Calculated properties

| Crystal | Space group | Functional | Result |
|---|---|---|---|
| rhombohedral ordered Si0.5Ge0.3Sn0.2 | #160 | r2SCAN+rVV10 | density of states within about 0.2 eV of the Fermi level 0.045 states/eV per atom |
| trigonal Ga2Tl2Se3Te | #156 | PBE+D3(BJ) | volume 28 Å³/atom |